Simulation summary

With r²SCAN, we obtain for V_Zr-V_Si divacancy in ZrSi (Cmcm, No. 63) (remark: not checked against measurements) an a-axis migration volume of -3.8 Å^3, an attempt frequency for hops along the a axis (Vineyard theory) of 130 THz and an imaginary mode frequency at the transition state (absolute value), hop along a of 2.3 THz.
With r²SCAN, we obtain for Ni vacancy in Al3Ni (Pnma) (remark: not checked against measurements; a lower path may exist) a ΔVm (c axis) of 7.2 Å^3, a Vineyard attempt frequency along c of 68 THz and a magnitude of the imaginary frequency at the saddle point along c of 3.2 THz.
With r²SCAN, we obtain for an aluminum vacancy (VAl) in ZrAl (Cmcm, No. 63) (remark: not checked against measurements; uses lower magnetic states in which it wasn't relaxed) a ΔVm (c axis) of 1.3 Å^3, a Vineyard attempt frequency along c of 11 THz and a magnitude of the imaginary frequency at the saddle point along c of 4.8 THz.
With r²SCAN, we obtain for a hafnium self-interstitial (Hf_{i}) in HfAl (Cmcm, No. 63) (remark: not checked against measurements; its lowest form is Hf on Al's site plus Al interstitial) a ΔVm (c axis) of -1.6 Å^3, a Vineyard attempt frequency along c of 10 THz and a magnitude of the imaginary frequency at the saddle point along c of 1.2 THz.
With r²SCAN, we obtain for ruthenium divacancy in Ru (P6_3/mmc, No. 194) (remark: not checked against measurements) a ΔVm (c axis) of 0.1 Å^3, a Vineyard attempt frequency along c of 14 THz and a magnitude of the imaginary frequency at the saddle point along c of 2.2 THz.
Calculations on V_Rh-V_Si divacancy in RhSi (Pnma, No. 62) with r²SCAN (remark: not checked against measurements; a lower path may exist) yield a ΔVm (c axis) of 0.7 Å^3, a Vineyard attempt frequency along c of 93 THz and a magnitude of the imaginary frequency at the saddle point along c of 2.1 THz.
Calculations on a lutetium self-interstitial (Lu_{i}) in LuSi (Cmcm, No. 63) with r²SCAN (remark: not checked against measurements; its lowest form is Lu on Si's site plus Si interstitial) yield a ΔVm (c axis) of 4.7 Å^3, a Vineyard attempt frequency along c of 2.3 THz and a magnitude of the imaginary frequency at the saddle point along c of 1.9 THz.
Calculations on a silicon vacancy (VSi) in LaSi2 (I4_1/amd, No. 141) with r²SCAN (remark: not checked against measurements) yield an activation volume of migration in the basal plane of -2.4 Å^3, an in-plane attempt frequency ν* (Vineyard), basal plane of 65 THz and a magnitude of the imaginary frequency at the saddle point for basal-plane migration of 4.4 THz.
Calculations on V_Ca-V_Si divacancy in CaSi (Cmcm, No. 63) with r²SCAN (remark: not checked against measurements; uses lower magnetic states in which it wasn't relaxed) yield a ΔVm (c axis) of -4.8 Å^3, a Vineyard attempt frequency along c of 62 THz and a magnitude of the imaginary frequency at the saddle point along c of 5.1 THz.
With r²SCAN, we obtain for complex of one Si atom on an Rh site and one Rh vacancy in Rh2Si (Pnma, No. 62) (remark: not checked against measurements) an a-axis migration volume of 0.9 Å^3, an attempt frequency for hops along the a axis (Vineyard theory) of 79 THz and an imaginary mode frequency at the transition state (absolute value), hop along a of 2.9 THz.
Calculations on V_Sc-V_Si divacancy in ScSi (Cmcm, No. 63) with r²SCAN (remark: not checked against measurements; a lower path may exist; uses lower magnetic states in which it wasn't relaxed) yield a saddle-point volume minus initial-state volume for a jump along b of 4.0 Å^3, an effective attempt frequency ν* from the Vineyard formula, b direction of 11 THz and a modulus of the imaginary phonon frequency at the saddle-point configuration, jump along [010] of 3.1 THz.
With r²SCAN, we obtain for an aluminum self-interstitial (Al_{i}) in Al5W (P6_322, No. 182) (remark: not checked against measurements) a ΔVm (c axis) of 4.4 Å^3, a Vineyard attempt frequency along c of 0.74 THz and a magnitude of the imaginary frequency at the saddle point along c of 1.6 THz.